DFT results

slab model of the monoclinic Hf$_{0.5}$Zr$_{0.5}$O$_2$ (111) surface (P21/c, free-standing, 5 cation layers), alternating Hf/Zr planes, under +3% in-plane biaxial strain, no adsorbates / one-shot HSE06 on r2SCAN+rVV10 orbitals and geometries (remark: not checked against measurements; the k-mesh can miss a band edge) / depth of the bulk conduction band minimum below the mean vacuum level of the two faces 2.50 eV
HP-LaPdSn, r2SCAN-optimized geometry / HSE06 + Boltzmann transport with a constant mean free path (remark: not checked against measurements) / orbital contribution to the transverse MR ratio (3-axis avg., B·λ = 100 T·nm) 0.96 % / orbital contribution to the transverse MR ratio (3-axis avg., B·λ = 1000 T·nm) 54 % / ordinary (orbital) longitudinal magnetoresistance averaged over three axes at a field–mean-free-path product of 100 T nm 0.12 % / ordinary (orbital) longitudinal magnetoresistance averaged over three axes at a field–mean-free-path product of 1000 T nm 2.4 %
Cu (Fm-3m, no. 225), free-standing (110) slab, 0.25 nm thick,, number of atomic layers N = 2 / r2SCAN (remark: this method missed its lab check on elements' work functions) / work function Φ 4.31 eV
elementary step AlH(CH$_3$)$_2$Cl* → Al(CH$_3$)$_2$Cl* + H* at the Al/Sc-terminated (111) surface of Al$_3$Sc / r2SCAN+rVV10//rev-vdW-DF2 (remark: this method puts whole depositions too far uphill) / reaction energy with each species adsorbed separately -0.27 eV
reaction SeCl(SH)(g) + e⁻ → SeCl(g) + SH⁻(g) / PBE0-D3(BJ)//ωB97X-D3(BJ) (remark: not checked against measurements) / thermodynamic threshold energy at 0 K 0.25 eV
reaction Sn(NCO)$_4$(g) + e⁻ → Sn(NCO)$_3$⁻(g) + NCO(g) / r2SCAN-D4//ωB97X-D3(BJ) (remark: not checked against measurements) / thermodynamic threshold energy at 0 K -0.88 eV
AlN (wurtzite), Ca content 16.7% and Zr content 16.7% of cation sites, (0001) film, +1% biaxial strain, one Al$_{32}$Ca$_8$Zr$_8$N$_{48}$ SQS / LDA (remark: the same calculation in r2SCAN+rVV10 missed its lab check) / ε$_∞$,⊥ 5.57 / ε$_∞$,∥ 5.78
gas-phase reaction BMe3(PMe3) → BMe3 + PMe3 / a collision-limit estimate on ωB97M(2)//PBE0-D3(BJ) (remark: not checked against measurements) / upper-limit estimate of log10(k$_∞$ / s⁻¹) at T = 200 °C 11.6 / upper-limit estimate of log10(k$_∞$ / s⁻¹) at T = 300 °C 12.8
a-SiN:H ([H] = 20 at.%, cell composition Si$_{44}$N$_{62}$H$_{26}$), reaction Si-H + HBr → Si-Br + H2 of one molecule with one Si-H bond, at one 1.48 Å bond picked as typical, with the attacked Si bonded to 2 H and 2 N, and the leaving H to 1 Si, at the transition state / r2SCAN+rVV10 (remark: the glass is a bond-switching model; other bonds change too) / ν$_{imag}$ (rest of the glass frozen) 189 cm⁻¹ / separation between the Si under attack and the departing H 1.73 Å / interatomic distance from the attacked Si center to the Br of the reacting molecule 3.11 Å / distance d(Br–H) between the molecule's Br and the H being transferred 1.90 Å / separation between the leaving and transferred hydrogen atoms 0.86 Å
amorphous InGaO_x (In/Ga = 1/5), In atom (neighbours O at 2.09, 2.12, 2.17, 2.22, 2.24 and 2.32 Å; nearest metal Ga at 3.21 Å; 3.74 Å from the defect) at an O vacancy holding one H (charge 0; as H on metal; the missing O was bonded to 1 In and 2 Ga; nearest metals In at 1.9 Å, Ga at 2.0 Å, Ga at 2.3 Å, Ga at 3.2 Å and Ga at 3.6 Å) / r2SCAN (remark: a learned potential made the glass; this form is never the stable one in HSE06) / local s spin magnetization inside the PAW sphere -0.001 electrons / n$_p$↑ − n$_p$↓ within the atomic PAW sphere -0.001 electrons / n$_d$↑ − n$_d$↓ in the atom's PAW sphere 0.000 electrons
monolayer NbOBr$_2$ in the NbOI$_2$ structure, at +4% strain along the metal-oxygen chain axis with the other axis held, in a form with the cell's two metals shifted opposite ways, on the polar form's lattice / r2SCAN+rVV10 (remark: not checked against measurements) / energy relative to the polar phase 25.47 meV per 8-atom cell
CoAl (Pm-3m, no. 221), free-standing (110) slab, 1.4 nm thick,, 7 ML, T = 300 K, I ∥ [1-10] / PBEsol (remark: not checked against measurements) / Sharvin conductance per width G$_{Sh}$/W at a Fermi-level offset of -0.2 eV 8.78 G₀/nm / Sharvin conductance per width G$_{Sh}$/W at a Fermi-level offset of -0.1 eV 8.03 G₀/nm / Sharvin conductance per width G$_{Sh}$/W at a Fermi-level offset of +0.1 eV 7.57 G₀/nm / Sharvin conductance per width G$_{Sh}$/W at a Fermi-level offset of +0.2 eV 10.2 G₀/nm
Cl-terminated Si(001)-(2×1) with rebonded SB steps, reaction GeH4(g) + Cl* → H* + GeH3Cl(g) (exchange with a surface group; the two bonds swap partners) at a surface Si atom that is rebonded to a step, 4.73 nm² surface cell / r2SCAN+rVV10 / product-state bond length of the newly formed H–Si bond 1.49 Å
clean (111) surface of iridium, surface Ir atom (bonded to 9 Ir, and to O of the adsorbate; level with the adsorbate-free surface's top heavy atom) beside intact adsorbed SO2, surface coverage 0.98 nm⁻² / r2SCAN+rVV10 / min. Ir-Ir bond distance 2.64 Å / longest Ir-Ir bond distance 2.80 Å / surface–adsorbate Ir–O bond length 2.14 Å
GaP (F-43m, no. 216), aluminum on a gallium site at an antiphase domain boundary lying on (110), after a lateral shift from the ideal structure, charge state 0 / r2SCAN (VASP) / defect relaxation volume away from the fault, in the bulk-like region 0.3 Å^3
quartz-type GeO$_2$, point defect Mo$_{\mathrm{Ge}}$, chemical potentials referenced to the elemental phases / HSE06 (remark: a hybrid suits this metal reservoir poorly; not checked against measurements) / defect formation enthalpy with the Fermi energy at midgap 0.04 eV / ground-state defect charge for E$_F$ − E$_V$ = E$_g$/2 1 e / formation energy (charge +2, Fermi level at VBM) -5.59 eV / formation energy (charge +1, Fermi level at VBM) -2.89 eV / formation energy (charge 0, Fermi level at VBM) 1.08 eV
near-interface Ga dangling bond with three N back-bonds at SiO$_2$ on both polar faces of GaN, 0.7 Å into the GaN from interface 1, the Ga face, (0001), of GaN against SiO2, total charge 0, reaction: Ga-H + H′2 → Ga-H′ + HH′ / HISS + transition-state theory with a kT/h prefactor (remark: one path at one site in one model; an end point may not be fully relaxed; more than one step, with one saddle converged; not checked against measurements) / log10 of the forward rate constant (s⁻¹) from the ZPE-corrected barrier at 125 °C 3.9 / log10 of the forward rate constant (s⁻¹) from the ZPE-corrected barrier at 400 °C 7.8
gas-phase dissociative electron attachment e⁻ + Hf(NEt2)2 → Hf(NEt2) + NEt2⁻ / B2GP-PLYP-D3(BJ)//ωB97X-D3(BJ) (remark: not checked against measurements) / thermodynamic threshold energy at 0 K 3.24 eV
[Sn(NH$_3$)(OH)$_4$(H$_2$O)] species in an aqueous medium, S = 0 state in an octahedral environment / ωB97M-V/SMD//B3LYP-D4 with 12 explicit outer waters / sum of IAO charges on the outer-shell water molecules -0.19 e
cyclo-CCCHCHCHCH adsorbed on Mo(110) / r2SCAN+rVV10//rev-vdW-DF2 (remark: the same calculation in rev-vdW-DF2 missed its lab check) / ΔE$_{form}$ (ref. CH$_4$(g) and H$_2$(g)) 5.79 eV
hydroxylated m-ZrO$_2$(-111) slab carrying 4.5 bridging OH per nm², reaction O-H* + Hf(NMe2)4 → O-Hf(NMe2)3* + HNMe2 (Hf(NMe2)4 = tetrakis(dimethylamido)hafnium) at a full inhibitor layer of acetylacetone (enol) (bound by Hacac + OH* → C5H7O2* + H2O; 3.0 per nm²), 1.33 nm² supercell / r2SCAN+rVV10 (remark: not checked against measurements; the separated products may be too high) / reaction energy to the fully separated products, referenced to the separated reactants 0.94 eV
bare ruthenium(0001), reaction MeSH → SMe* + H* (by S-H scission; MeSH = methanethiol), 1.01 nm² supercell / optB88-vdW//r2SCAN+rVV10 (remark: r2SCAN+rVV10 missed its lab check on barriers) / ΔE‡ (from the adsorbed state) 0.22 eV / E$_{TS}$ relative to the separated reactants -1.25 eV
amorphous In-Ga-Zn oxide (In:Ga:Zn = 1:1:2), In atom (bonded to 5 O at 2.06 to 2.29 Å), defect-free, quenched sample 2 / LAK on r2SCAN geometries (remark: such values missed their lab check, which had only other elements; a learned potential made the glass) / C_Q (e²qQ/h) of ¹¹⁵In -187 MHz
the gas-phase protolysis SiHCl3 + H2O2 → SiHCl2OOH + HCl / PBE0-D3(BJ)//ωB97X-D3(BJ) (remark: the same calculation in ωB97M-V missed its lab check on activation energies) / enthalpy of activation at 298 K (singlet pathway, from separated reactants) 73.2 kJ/mol
substitutional aluminum at the Zr site in the 180° polarization domain wall lying on (100) in Pca2_1 ZrO$_2$, with the tetragonal pattern reversed and the polar layers in register, charge -1, defect at (0, 0, 0) of the non-polar parent's cell, one defect per 51 Å² of wall, wall moving with oxygen crossing the cation plane / HSE06 on r2SCAN+rVV10 geometries (remark: not checked against measurements; the wall slides freely from some places; uncorrected for its images' field, which can attract the wall) / overall DW propagation barrier across the defect site (easier direction) 0.301 eV / overall DW propagation barrier across the defect site (harder direction) 0.477 eV
Σ53 (720)[001] symmetric tilt grain boundary in fcc Rh / PBEsol + Landauer transport (remark: the same calculation in r2SCAN missed its lab check) / RA 0.469 fΩ m² / mean electron reflection probability 52.4 % / Landauer–Büttiker conductance per unit area 1.118 ×10¹⁵ S/m²
bare (001) face of TiSi$_2$ in the C54 structure versus a-SiO$_2$ with an areal OH density of 4.1 nm⁻², initial uptake of MoCl5 after the inhibitor butanal (100 Pa; a full layer wherever it stays), precursor partial pressure 10 Pa / transition-state theory on optB88-vdW//r2SCAN+rVV10 (no better than guessing on published processes) (remark: r2SCAN+rVV10 missed its lab check on sticking probabilities; first steps on ideal surfaces, not a film's selectivity; one patch of a glass that a learned potential made; the slab has a lower form; this approach missed its lab check on selectivity) / log₁₀ of the uptake selectivity ratio, TiSi$_2$(001) over SiO$_2$, at 250 °C 0.0
the fourth transition state in the aqueous cleavage of the Si-N bond of Si(NH2)3-N(SiH3)2 (a cluster model of silicon nitride) by H3PO4, 3 further explicit waters, etchant at 1 mol/L, associative path; at this point: Si-O forms and H transfer / ωB97M-V/SMD//B3LYP-D4 / Wiberg bond order between the central Si and the leaving N 0.77 / IAO net charge q(Si) of the central atom 1.75 e / intrinsic atomic orbital (IAO) charge of the departing nitrogen -1.33 e / Si-O WBO (bond being formed) 0.04
wurtzite AlN with Sc on 16.7% of the cation sites, with the dopants confined to every second basal plane, stress-free, Al40Sc8N48 cell / LDA (remark: the same calculation in r2SCAN+rVV10 missed its lab check) / ε$_∞$,⊥ 4.95 / ε$_∞$,∥ 5.13
bare GaAs(001)-c(4×4)α, reaction CBr4(g) → CBr3* + Br* (dissociative adsorption; CBr3 goes to the As atom and Br to the Ga atom) at the two atoms of one dimer (bare Ga and bare As), at the center dimer of a dimer block, 1.28 nm² supercell / RPBE//r2SCAN+rVV10 (remark: r2SCAN+rVV10 missed its lab check on barriers) / transition-state energy relative to the adsorbed state 0.04 eV / E$_{TS}$ relative to separated reactants 0.23 eV / activation energy for the back reaction 1.04 eV / max(E$_j$ − E$_i$) over all states i and later states j of the reaction path 0.23 eV
Mo5Si3 (I4/mcm), Mo on Si's site, site of multiplicity 8 and symmetry m.2m / r2SCAN + dilute-defect thermodynamics (remark: not checked against measurements) / effective defect formation energy E$_f$,eff from the local Arrhenius slope of concentration at 300 °C, stoichiometric compound 1.13 eV / effective formation energy at 300 °C with 0.2 at.% excess Mo 0.00 eV / effective formation energy at 300 °C with 0.2 at.% excess Si 2.83 eV
Ge, (Al$_{\mathrm{Ge}}$–N$_{\mathrm{Ge}}$) defect complex, at the measured lattice, charge 0, atom: Al with 1 N at 2.01 Å and 3 Ge at 2.51 to 2.52 Å, part of the defect / r2SCAN ΔSCF (remark: such values missed their lab check, which had only other elements; one k-point can split like atoms by about 0.3 eV) / Al 2p core-level binding energy shift relative to substitutional Al on the Ge site in charge state -1 1.20 eV / initial-state Al 2p binding-energy shift with respect to the Al_Ge defect with charge -1 1.11 eV / Al 2p XPS shift due to final-state effects (referenced to aluminum substituting for germanium in the -1 charge state) 0.09 eV